{"formula": "TiSe (titanium monoselenide)", "sg": "P-6m2, #187", "xc": "r2SCAN+D4", "transmittance of daylight through a film 10 nm thick [%]": 25, "width of the hyperbolic range of photon energy [eV]": 0.00, "chroma C*": 6, "lightness L*": 75, "redness a*": -3, "yellowness b*": 5}
{"formula": "K2In2BiSb", "sg": "Cm, #8", "xc": "r2SCAN+rVV10", "transmittance of daylight through a film 10 nm thick [%]": 30, "plasmonic quality −ε1/ε2 at 1550 nm": 0.00, "reflectance at 1550 nm [%]": 36, "contrast of the reflectance between polarisations at 1550 nm [points]": 6}
{"formula": "SnBi8Se", "sg": "I4", "xc": "r2SCAN+rVV10", "transmittance of daylight through a film 10 nm thick [%]": 14, "plasmonic quality −ε1/ε2 at 633 nm": 0.61, "reflectance at 633 nm [%]": 82, "contrast of the reflectance between polarisations at 633 nm [points]": 15, "mean ε2 of the transitions between bands from 800 to 2500 nm": 104.9, "mean absorption of a small sphere in water from 700 to 1350 nm [μm² per μm³]": 1.2}
{"formula": "AgCuHgGeTe4", "sg": "I-4", "xc": "r2SCAN+rVV10", "transmittance of daylight through a film 10 nm thick [%]": 49, "plasmonic quality −ε1/ε2 at 633 nm": 0.00, "reflectance at 633 nm [%]": 30, "contrast of the reflectance between polarisations at 633 nm [points]": 2, "redness a* less yellowness b*": 3.0}
{"formula": "Ba4InO", "sg": "Cmcm", "xc": "r2SCAN", "transmittance of daylight through a film 10 nm thick [%]": 43, "plasmonic quality −ε1/ε2 at 633 nm": 0.08, "reflectance at 633 nm [%]": 45, "contrast of the reflectance between polarisations at 633 nm [points]": 3, "mean ε2 of the transitions between bands from 800 to 2500 nm": 22.1, "mean absorption of a small sphere in water from 700 to 1350 nm [μm² per μm³]": 7.5}
{"formula": "PbBi6S4", "sg": "R-3m, #166", "xc": "r2SCAN", "transmittance of daylight through a film 10 nm thick [%]": 25, "plasmonic quality −ε1/ε2 at 633 nm": 0.00, "reflectance at 633 nm [%]": 42, "contrast of the reflectance between polarisations at 633 nm [points]": 6, "mean ε2 of the transitions between bands from 800 to 2500 nm": 11.1, "mean absorption of a small sphere in water from 700 to 1350 nm [μm² per μm³]": 3.3}
{"formula": "Be12SiB6", "sg": "Cm, #8", "xc": "r2SCAN", "transmittance of daylight through a film 10 nm thick [%]": 85, "plasmonic quality −ε1/ε2 at 633 nm": 1.64, "reflectance at 633 nm [%]": 65, "contrast of the reflectance between polarisations at 633 nm [points]": 8, "redness a* less yellowness b*": 37}
{"formula": "Sr2LaO3", "sg": "R-3m, #166", "xc": "r2SCAN+rVV10", "transmittance of daylight through a film 10 nm thick [%]": 84, "plasmonic quality −ε1/ε2 at 633 nm": 0.00, "reflectance at 633 nm [%]": 9, "contrast of the reflectance between polarisations at 633 nm [points]": 12, "mean ε2 of the transitions between bands from 800 to 2500 nm": 4.0, "mean absorption of a small sphere in water from 700 to 1350 nm [μm² per μm³]": 9.9}
{"formula": "La4Ge3", "sg": "I-43d", "xc": "r2SCAN", "transmittance of daylight through a film 10 nm thick [%]": 28, "plasmonic quality −ε1/ε2 at 350 nm": 0.00, "reflectance at 350 nm [%]": 41, "contrast of the reflectance between polarisations at 350 nm [points]": 0}
{"formula": "CuPS", "sg": "Pnma", "xc": "r2SCAN", "transmittance of daylight through a film 10 nm thick [%]": 48, "plasmonic quality −ε1/ε2 at 633 nm": 0.00, "reflectance at 633 nm [%]": 33, "contrast of the reflectance between polarisations at 633 nm [points]": 10, "mean ε2 of the transitions between bands from 800 to 2500 nm": 2.2, "mean absorption of a small sphere in water from 700 to 1350 nm [μm² per μm³]": 1.7}
{"formula": "Pb4Sb2Te", "sg": "R-3m, #166", "xc": "r2SCAN", "transmittance of daylight through a film 10 nm thick [%]": 8, "plasmonic quality −ε1/ε2 at 350 nm": 1.99, "reflectance at 350 nm [%]": 78, "contrast of the reflectance between polarisations at 350 nm [points]": 3}
{"formula": "Np2Cr2C3", "sg": "C2/m, #12", "xc": "r2SCAN", "transmittance of daylight through a film 10 nm thick [%]": 21, "plasmonic quality −ε1/ε2 at 633 nm": 0.00, "reflectance at 633 nm [%]": 56, "contrast of the reflectance between polarisations at 633 nm [points]": 5, "mean ε2 of the transitions between bands from 800 to 2500 nm": 40.4, "mean absorption of a small sphere in water from 700 to 1350 nm [μm² per μm³]": 3.6}